Crystal, Space group, Case, Method, Remark, Result
amorphous In-Ga-Zn-O (In:Ga:Zn = 1:4:1), -, "Ga atom (bonded to 4 O; 3.01 Å from the defect) at an O vacancy (charge +2; the missing O was bonded to 1 In and 2 Ga; nearest metals Ga at 2.6 Å, In at 2.6 Å, Ga at 2.8 Å, Ga at 3.0 Å and Ga at 3.2 Å)", r²SCAN, "not checked against measurements; a learned potential made the glass; without the cell's charged background, about 0.2 eV higher per unit of positive charge; with the core hole its sign may differ", "initial-state Ga 1s core-level binding energy shift relative to the Ga average in the defect-free film 0.25 eV; Ga 1s binding energy shift without final-state effects, relative to the same atom in the absence of the defect 0.30 eV"
"Si-H bond oxidation by H2O2 with F⁻ ions in aqueous solution, SiH(GeH3)2-H cluster model of SiGe", -, "3 more explicit waters, c(etchant) = 1 mol/L, etchant preassembled, oxidation in multiple steps", B3LYP-D4/C-PCM, this method missed its lab check, free energy rise between the two structures that determine the ωB97M-V barrier (25 °C) 118.7 kJ/mol
α-cristobalite SiO2(101) with 4.9 single silanols per nm², -, "band of the Si-O stretch of OH bonded to Si (mixed with the motion of the slab's own bonds; one mode per cell) at the reacting site before the step O-HfBr3* + H2S → O-HfBr2(SH)* + HBr (earlier: HfBr4 binds at O-H and loses Br as HBr), 1.6 nm² cell", rev-vdW-DF2, not checked against measurements, out-of-plane IR intensity per cell 5.1 km/mol
the reaction HCHO* → HCO* + H* on Ru(0001) precovered with 2.9 tmm per nm², -, "1.02 nm² cell, tmm: trimethylenemethane", harmonic transition-state theory on RPBE//rev-vdW-DF2, any barrier to entering the layer is left out, "log10(s_r) at 300 °C, with s_r the reactive sticking coefficient without blocking by the layer -7.3"
gaseous Co(vtms)(CO)(NO), -, name: carbonyl(nitrosyl)(vinyltrimethylsilane)cobalt, PBE0-D3(BJ)//ωB97X-D3(BJ), not checked against measurements, VIE 7.25 eV; first adiabatic ionization energy (cation relaxes to a rearranged structure) 6.91 eV; anion VDE 1.74 eV
TaN, P-6m2, "free-standing 1.3 nm thick (0001) film, 9 atomic layers, both faces Ta-terminated, with 6.7 N atoms/nm² adsorbed in an ordered layer on the top face, 300 K, current along [11-20]", PBEsol on rescaled r²SCAN geometries, not checked against measurements; a slightly lower magnetic state may exist; for the clean film: functionals differ widely on its moments, ballistic conductance normalised by that of the bare film for the same transport direction 0.922
surface Si vacancy on Si-terminated WSi2(001) (C11b phase), -, most stable bulk-truncated termination, PBEsol, not checked against measurements; this ideal face wouldn't be stable in equilibrium; may not be converged with the cell's size, "effective formation energy, measured from the perfectly stoichiometric bulk crystal at 300 °C 0.19 eV"
fluorinated bixbyite-phase Y2O3 (111) surface with 3.1 bridging F per nm², -, "recoil ejection of O from the surface, O knocked outward at 0° to the surface normal, starting 0.55 Å below the highest atom, 3 O-Y bonds to the substrate, 1.94 nm² supercell at 0 K", RPBE on r²SCAN geometries, not checked against measurements, neutral O removal energy at frozen geometry 9.11 eV
bare (0001) surface of β-Si3N4 in a reconstructed form, -, "one impact of a neutral 5 eV H atom, perpendicular impact on a slab at 0 K, lateral offsets of 1.78 Å from N lying 0.8 Å below the uppermost host atom and 0.46 Å from Si lying 1.9 Å below it, depth negative above that atom", r²SCAN molecular dynamics, "one trajectory, not a mean", E_kin of the projectile at 0.3 fs 5.06 eV; E_kin of the projectile at 2.3 fs 5.09 eV; E_kin of the projectile at 4.3 fs 4.98 eV; E_kin of the projectile at 6.4 fs 4.23 eV; E_kin of the projectile at 8.7 fs 0.78 eV; E_kin of the projectile at 10 fs 2.10 eV
ordered GeSe0.25S0.75, P-1, "Ge-site C (CGe), ordered alloy, Wyckoff position 2i with 2 S and 1 Se neighbors at an average distance of 2.47 Å", r²SCAN+rVV10 with HSE06 band edges, -, (−2/−1) level relative to the valence band maximum 1.26 eV; (−2/−1) level's depth below the conduction band minimum 0.36 eV
the reaction Al(CH3)ClF* → AlClF* + CH3* on Al/Ru-terminated RuAl(110), -, -, harmonic transition-state theory on r²SCAN+rVV10//rev-vdW-DF2, the same calculation in rev-vdW-DF2 missed its lab check on barriers; the slab's lower magnetic state isn't used, "base-10 logarithm of the forward reaction rate constant in s⁻¹ at 200 °C 11.3; base-10 logarithm of the forward reaction rate constant in s⁻¹ at 300 °C 11.5; base-10 logarithm of the forward reaction rate constant in s⁻¹ at 400 °C 11.6; log10 k_b (s⁻¹ per site, unit coverages) at 300 °C 10.1; log10 of the reactive sticking coefficient at 300 °C 0.0"
"Ge(111), with one H on each top Ge atom", -, "etch step (*Ge)2GeF2 + H2O(g) → (*Ge)GeF2(OH) + *GeH (H2O breaking the Ge-Ge back bond; once the site has reacted with 1 HF), 1.25 nm² cell", transition-state theory on HSE06-D3(BJ)//r²SCAN+rVV10 with a ωB97M-V cluster correction, r2SCAN+rVV10 missed its lab check on barriers, log10 of the rate of passage through the TS in s⁻¹ per free site from the gas-phase reactant at 1 Torr and 25 °C -19.9; log10 of the rate of passage through the TS in s⁻¹ per free site from the gas-phase reactant at 1 Torr and 250 °C -10.4; log10 of the rate of passage through the TS in s⁻¹ per free site from the gas-phase reactant at 1 Torr and 600 °C -5.2; log10 of the elementary-step rate constant in s⁻¹ from the adsorbed state at T = 25 °C -14.9; log10 of the elementary-step rate constant in s⁻¹ from the adsorbed state at T = 250 °C -3.6; log10 of the elementary-step rate constant in s⁻¹ from the adsorbed state at T = 600 °C 2.4
SiI2CH3 on the Mo/Si-terminated (110) surface of tetragonal MoSi2, -, -, rev-vdW-DF2, -, net adsorbate charge (Bader partitioning of the electron density) -0.41 e; work function change upon adsorption at one adsorbate per 1.25 nm² -0.06 eV; highest adsorbate normal-mode frequency (harmonic approximation) 3035 cm-1
MgO, Fm-3m, "N on O's site next to N on O's site, charge +2, D2h symmetry, local vibrational mode: the 2nd highest of 2", PBEsol at r²SCAN's lattice, "its lab check passed, but had no case like this", ω_harm 734 cm-1
ligand-exchange pathway from SiBr4 + SiH(CH3)3 to SiHBr3 + SiBr(CH3)3 in the gas phase, -, -, ωB97X-D3(BJ), -, "ΔS‡ (298 K, 1 bar, singlet path, vs. separated reactants) -160.2 J/(mol K); ΔE_ZPE (singlet TS minus separated reactants) 3.3 kJ/mol"
"I-substituted H/4H-SiC(000-1) (one H atop each outermost C, 3.1 H per nm² replaced)", -, "reaction H(surface) + 1/2 I2(g) → I(surface) + 1/2 H2(g), 0.98 nm² surface cell", HSE06//r²SCAN+rVV10, r2SCAN+rVV10 missed its lab check on metals; on the hexagonally stacked one of this polytype's two terraces, "avg. reaction energy, zero to current coverage 0.56 eV"